Formula & Symmetry & Case & Theory & Remark & D(E) averaged from about 0.2 eV below to about 0.2 eV above EF [states/eV per atom] \\
\hline
IrRhAl4 & C2/m, No. 12 & (010) slab, 5.4 Å film & vdW-DF3-opt2 & doubtful & 0.600 \\
RuIr3 & P4/mmm, No. 123 & (110) slab, 9.5 Å film & mBEEF & doubtful & 0.982 \\
Hf4C3N & P4/mmm, No. 123 & (110) slab, 11.4 Å film & DFT-PBEsol & - & 0.163 \\
LaRhGeO & P4/nmm, No. 129 & - & TM & - & 0.275 \\